Calculated properties

Q: What does PET-OMat-S (machine-learned potential) give for Hf$_{2}$VNiSi$_{4}$ (Pmm2) (remark: doubtful: it relaxed to a cell whose proportions differ from the given one's by over 8%; without LO-TO splitting)?
A: The highest phonon wavenumber at q = 0 (without LO–TO splitting) is 432 cm⁻¹.

Task: estimate the PET-MAD-S 1.6 (machine-learned potential) result for Pt$_{2}$Cd$_{2}$SeTe$_{3}$ (I4/mmm) (remark: without LO-TO splitting).
Answer: highest phonon wavenumber at q = 0 (without LO–TO splitting) 188 cm⁻¹

Q: What does PET-OMat-S (machine-learned potential) give for HfTa$_{2}$Se$_{4}$ (C2/m) (remark: without LO-TO splitting)?
A: The highest phonon wavenumber at q = 0 (without LO–TO splitting) is 251 cm⁻¹.

Q: What does PET-OMat-S (machine-learned potential) give for Cr3CoAl4 (P4/mmm) (remark: without LO-TO splitting)?
A: The highest phonon wavenumber at q = 0 (without LO–TO splitting) is 360 cm⁻¹.

Q: What does HSE06+D3 give for MoF6 (Im-3m) (at 6 GPa) (remark: without LO-TO splitting)?
A: The highest phonon wavenumber at q = 0 (without LO–TO splitting) is 838 cm⁻¹.

Q: What does PBEsol give for Ba$_{2}$Cu$_{2}$HfS$_{5}$ (C2/m) (remark: without LO-TO splitting)?
A: The highest phonon wavenumber at q = 0 (without LO–TO splitting) is 342 cm⁻¹.

Task: estimate the PET-OMAD-S (machine-learned potential) result for NbHf2TaSi4 (Pmmm) (remark: without LO-TO splitting).
Answer: highest phonon wavenumber at q = 0 (without LO–TO splitting) 370 cm⁻¹

Q: What does GFN1-xTB (tight binding) give for In$_{4}$NPAs$_{2}$ (P3m1) (remark: without LO-TO splitting)?
A: The highest phonon wavenumber at q = 0 (without LO–TO splitting) is 420 cm⁻¹.

Q: What does PET-MAD-S 1.6 (machine-learned potential) give for Ca3Lu3As2PS3 (Cm) (remark: without LO-TO splitting)?
A: The highest phonon wavenumber at q = 0 (without LO–TO splitting) is 285 cm⁻¹.

Task: estimate the r2SCAN+D3(BJ) result for C2H2N6O4 (P21/c) (at 2 GPa) (remark: without LO-TO splitting).
Answer: highest phonon wavenumber at q = 0 (without LO–TO splitting) 3206 cm⁻¹

Task: estimate the PET-OMAD-S (machine-learned potential) result for AlInSe2 (R3m) (remark: without LO-TO splitting).
Answer: highest phonon wavenumber at q = 0 (without LO–TO splitting) 339 cm⁻¹

Task: estimate the SevenNet-l3i5 (machine-learned potential) result for Cd$_{4}$HgTe$_{2}$Se$_{3}$ (Cm) (remark: without LO-TO splitting).
Answer: highest phonon wavenumber at q = 0 (without LO–TO splitting) 177 cm⁻¹

Q: What does PET-OMat-S (machine-learned potential) give for Co$_{8}$NiIr (P3m1) (remark: without LO-TO splitting)?
A: The highest phonon wavenumber at q = 0 (without LO–TO splitting) is 287 cm⁻¹.

Task: estimate the PBEsol result for Pb$_{2}$CdBeS$_{4}$ (P3m1) (remark: without LO-TO splitting).
Answer: highest phonon wavenumber at q = 0 (without LO–TO splitting) 517 cm⁻¹

Task: estimate the rVV10 result for C2H4Sb4 (Cc) (remark: without LO-TO splitting).
Answer: highest phonon wavenumber at q = 0 (without LO–TO splitting) 2945 cm⁻¹

Task: estimate the PBEsol result for TaCr$_{2}$AlC$_{2}$ (P6$_{3}$/mmc) (remark: without LO-TO splitting).
Answer: highest phonon wavenumber at q = 0 (without LO–TO splitting) 663 cm⁻¹

Q: What does PBEsol give for TlCuSe (P6$_{3}$/mmc) (remark: without LO-TO splitting)?
A: The highest phonon wavenumber at q = 0 (without LO–TO splitting) is 212 cm⁻¹.

Q: What does EAM (force field) give for CoAg$_{2}$Cu (P4/mmm) (remark: without LO-TO splitting)?
A: The highest phonon wavenumber at q = 0 (without LO–TO splitting) is 225 cm⁻¹.

Q: What does rVV10 give for C$_{2}$H$_{6}$N$_{10}$S$_{2}$ (P-1) (at 3 GPa) (remark: without LO-TO splitting)?
A: The highest phonon wavenumber at q = 0 (without LO–TO splitting) is 3078 cm⁻¹.

Task: estimate the MACE-MPA-0 (machine-learned potential) result for Ru3Rh2Co2 (C2/m) (remark: without LO-TO splitting).
Answer: highest phonon wavenumber at q = 0 (without LO–TO splitting) 214 cm⁻¹

Q: What does PET-OMat-S (machine-learned potential) give for CuInSnSe$_{4}$ (Imma) (remark: without LO-TO splitting)?
A: The highest phonon wavenumber at q = 0 (without LO–TO splitting) is 206 cm⁻¹.

Task: estimate the PBEsol result for Li2PtBr6 (Fm-3m) (remark: without LO-TO splitting).
Answer: highest phonon wavenumber at q = 0 (without LO–TO splitting) 250 cm⁻¹

Task: estimate the PET-OMAD-S (machine-learned potential) result for Hg$_{6}$S$_{2}$SeTe$_{3}$ (Pmmm) (remark: without LO-TO splitting).
Answer: highest phonon wavenumber at q = 0 (without LO–TO splitting) 180 cm⁻¹

Task: estimate the PBEsol result for Be$_{4}$CdTe$_{5}$ (I-4m2) (remark: without LO-TO splitting).
Answer: highest phonon wavenumber at q = 0 (without LO–TO splitting) 516 cm⁻¹

Q: What does BEEF-vdW give for Ti$_{2}$Co$_{3}$Al (R-3m) (remark: without LO-TO splitting)?
A: The highest phonon wavenumber at q = 0 (without LO–TO splitting) is 506 cm⁻¹.

Task: estimate the r2SCAN result for MoSiC$_{2}$ (P-4m2) (at 5 GPa) (remark: without LO-TO splitting).
Answer: highest phonon wavenumber at q = 0 (without LO–TO splitting) 722 cm⁻¹

Task: estimate the rVV10 result for C6H3I3 (P212121) (at 4.5 GPa) (remark: without LO-TO splitting).
Answer: highest phonon wavenumber at q = 0 (without LO–TO splitting) 3121 cm⁻¹

Q: What does PET-OMat-S (machine-learned potential) give for In$_{4}$P$_{2}$BiSb (Pmm2) (remark: without LO-TO splitting)?
A: The highest phonon wavenumber at q = 0 (without LO–TO splitting) is 274 cm⁻¹.

Q: What does PBEsol give for NbIrCu$_{4}$ (F-43m) (remark: without LO-TO splitting)?
A: The highest phonon wavenumber at q = 0 (without LO–TO splitting) is 399 cm⁻¹.

Q: What does PET-OMAD-S (machine-learned potential) give for MgAuBi (P6$_{3}$/mmc) (remark: without LO-TO splitting)?
A: The highest phonon wavenumber at q = 0 (without LO–TO splitting) is 258 cm⁻¹.

Q: What does r2SCAN give for NbNi$_{2}$Fe (P4/mmm) (remark: without LO-TO splitting)?
A: The highest phonon wavenumber at q = 0 (without LO–TO splitting) is 238 cm⁻¹.

Q: What does PBEsol give for Rb$_{2}$PbHfSe$_{4}$ (P2/m) (remark: without LO-TO splitting)?
A: The highest phonon wavenumber at q = 0 (without LO–TO splitting) is 180 cm⁻¹.